Relaxed structures from a DFT study of tricarbonyl(1,3-cyclohexadiene)ruthenium adsorbed on Co(0001), with a full layer of H in fcc hollows

They can include metastable forms and reference structures, such as a clean host or a free molecule. Learned potentials proposed many of the starting structures, and made any amorphous part.

A slab (C9Co64H24O3Ru, net moment 115.7 μB), relaxed in r2SCAN+rVV10 with the first 32 atoms held:
101
Lattice="9.8533 0 0 -4.9267 8.5332 0 0 0 28" pbc="T T F"
Co 0 1.422 5
Co 2.463 1.422 5
Co 4.927 1.422 5
Co 7.39 1.422 5
Co -1.232 3.555 5
Co 1.232 3.555 5
Co 3.695 3.555 5
Co 6.158 3.555 5
Co -2.463 5.689 5
Co 0 5.689 5
Co 2.463 5.689 5
Co 4.927 5.689 5
Co -3.695 7.822 5
Co -1.232 7.822 5
Co 1.232 7.822 5
Co 3.695 7.822 5
Co 1.232 0.711 7.001
Co 3.695 0.711 7.001
Co 6.158 0.711 7.001
Co 8.622 0.711 7.001
Co 0 2.844 7.001
Co 2.463 2.844 7.001
Co 4.927 2.844 7.001
Co 7.39 2.844 7.001
Co -1.232 4.978 7.001
Co 1.232 4.978 7.001
Co 3.695 4.978 7.001
Co 6.158 4.978 7.001
Co -2.463 7.111 7.001
Co 0 7.111 7.001
Co 2.463 7.111 7.001
Co 4.927 7.111 7.001
Co -0.026 1.436 9.054
Co 2.438 1.437 9.055
Co 4.901 1.436 9.053
Co 7.365 1.436 9.054
Co -1.257 3.569 9.053
Co 1.206 3.569 9.054
Co 3.67 3.569 9.054
Co 6.133 3.569 9.052
Co -2.488 5.703 9.052
Co -0.024 5.702 9.053
Co 2.438 5.703 9.054
Co 4.9 5.703 9.053
Co -3.72 7.835 9.054
Co -1.257 7.837 9.053
Co 1.207 7.836 9.053
Co 3.67 7.837 9.053
Co 1.209 0.725 11.027
Co 3.67 0.728 11.037
Co 6.136 0.727 11.034
Co 8.594 0.727 11.037
Co -0.028 2.857 11.04
Co 2.441 2.858 11.039
Co 4.901 2.853 11.037
Co 7.366 2.851 11.033
Co -1.251 4.994 11.03
Co 1.208 4.989 11.037
Co 3.667 4.994 11.037
Co 6.13 4.996 11.025
Co -2.486 7.122 11.041
Co -0.026 7.123 11.029
Co 2.443 7.125 11.037
Co 4.9 7.121 11.036
H 4.903 0.015 11.948
H 9.826 0.007 11.946
H 4.901 4.275 11.949
H 7.364 4.28 11.932
H 2.451 0.009 11.954
H 7.366 0.009 11.964
H 1.208 2.149 11.957
H 3.673 2.141 11.972
H 6.137 2.148 11.967
H 8.603 2.145 11.972
H -0.02 4.278 11.964
H 2.442 4.28 11.966
H -1.253 6.407 11.965
H 1.213 6.411 11.952
H 3.676 6.411 11.971
H 6.135 6.418 11.961
H 5.958 5.005 13.942
H -1.452 4.296 13.987
O 1.099 0.335 14.543
O 0.522 7.566 14.561
C -1.998 4.499 14.9
C 6.496 4.893 14.876
C -0.499 7.202 14.938
C -3.183 7.997 14.92
Ru -2.153 6.56 15.655
C 5.952 5.269 16.146
H 4.968 5.729 16.129
H -0.302 4.4 16.21
C -1.379 4.538 16.191
H 5.598 3.538 17.349
H 7.813 2.901 17.391
C -2.126 3.993 17.389
C 6.251 4.418 17.362
C -1.969 7.253 17.418
H -1.641 4.34 18.304
H 5.994 4.976 18.265
O -1.877 7.599 18.506

A slab (C9Co64H24O3Ru, net moment 115.7 μB), relaxed in r2SCAN+rVV10 with the first 32 atoms held:
101
Lattice="9.8533 0 0 -4.9267 8.5332 0 0 0 28" pbc="T T F"
Co 0 1.422 5
Co 2.463 1.422 5
Co 4.927 1.422 5
Co 7.39 1.422 5
Co -1.232 3.555 5
Co 1.232 3.555 5
Co 3.695 3.555 5
Co 6.158 3.555 5
Co -2.463 5.689 5
Co 0 5.689 5
Co 2.463 5.689 5
Co 4.927 5.689 5
Co -3.695 7.822 5
Co -1.232 7.822 5
Co 1.232 7.822 5
Co 3.695 7.822 5
Co 1.232 0.711 7.001
Co 3.695 0.711 7.001
Co 6.158 0.711 7.001
Co 8.622 0.711 7.001
Co 0 2.844 7.001
Co 2.463 2.844 7.001
Co 4.927 2.844 7.001
Co 7.39 2.844 7.001
Co -1.232 4.978 7.001
Co 1.232 4.978 7.001
Co 3.695 4.978 7.001
Co 6.158 4.978 7.001
Co -2.463 7.111 7.001
Co 0 7.111 7.001
Co 2.463 7.111 7.001
Co 4.927 7.111 7.001
Co -0.025 1.436 9.053
Co 2.439 1.436 9.054
Co 4.901 1.437 9.054
Co 7.365 1.437 9.054
Co -1.257 3.569 9.054
Co 1.206 3.569 9.053
Co 3.671 3.57 9.054
Co 6.133 3.569 9.054
Co -2.488 5.702 9.053
Co -0.026 5.702 9.053
Co 2.439 5.702 9.054
Co 4.902 5.702 9.055
Co -3.72 7.836 9.053
Co -1.255 7.836 9.052
Co 1.208 7.836 9.053
Co 3.67 7.836 9.053
Co 1.211 0.724 11.033
Co 3.666 0.726 11.041
Co 6.136 0.725 11.027
Co 8.594 0.728 11.035
Co -0.027 2.858 11.04
Co 2.442 2.855 11.027
Co 4.899 2.86 11.042
Co 7.368 2.859 11.037
Co -1.253 4.985 11.033
Co 1.202 4.996 11.036
Co 3.676 4.993 11.035
Co 6.133 4.988 11.039
Co -2.49 7.128 11.03
Co -0.017 7.122 11.029
Co 2.439 7.122 11.042
Co 4.901 7.122 11.033
H 4.899 0.005 11.942
H 9.827 0.015 11.945
H 2.441 4.284 11.94
H -1.248 6.411 11.938
H 2.441 0.01 11.967
H 7.375 0.009 11.959
H 1.207 2.143 11.953
H 3.682 2.144 11.969
H 8.599 2.142 11.97
H 6.135 2.151 11.953
H -0.018 4.275 11.969
H 4.905 4.275 11.972
H 7.37 4.282 11.966
H 1.212 6.415 11.973
H 3.674 6.412 11.968
H 6.139 6.411 11.957
H -2.026 6.759 13.983
H -4.107 8.217 14.013
O 5.868 0.696 14.54
O 2.131 3.284 14.546
C 4.787 0.666 14.924
C 2.486 2.264 14.932
C -2.447 7.12 14.914
C -3.606 7.931 14.931
Ru 3.024 0.58 15.665
H 0.182 0.674 16.226
H -0.835 6.469 16.171
C -1.809 6.948 16.185
C -3.961 8.455 16.215
C 3.452 1.175 17.422
H -2.932 5.604 17.409
C -2.656 6.665 17.408
H 5.035 6.93 17.441
C -3.913 7.549 17.427
H -2.057 6.827 18.306
H -3.945 8.156 18.333
O 3.665 1.472 18.508
